Formula & Symmetry & Theory & Energy of mixing ΔE$_{mix}$ (reference states: Ir$_{2}$S$_{3}$ and Ir$_{2}$Te$_{3}$, both in space group Pbcn) [meV atom⁻¹] \\
\hline
Ir$_{8}$Te$_{5}$S$_{7}$ & P1 & GGA-PBEsol & 200.4 \\